## cubic Sr2ZnMoO6
LDA (VWN) results
average electron effective mass: 1.38 m_e

## IrHf2NbO8 (Cmm2)
LDA results
remark: doubtful
average electron effective mass: 0.62 m_e

## BiSb5Te6 (P3m1), +2.4% biaxial strain in the (0001) plane
PET-OMAD-S+D3(BJ) (machine-learned potential) results
energy relative to the unstrained structure: 3.974 meV atom⁻¹
mean biaxial stress (tension positive): 0.860 GPa

## rutile titanium(IV) oxide (P42/mnm), at 3 GPa
TASK results
calculated bandgap energy: 2.5 eV
observed: TiO2 (rutile, P42/mnm) at ambient pressure: band gap 3.05 eV (298 K)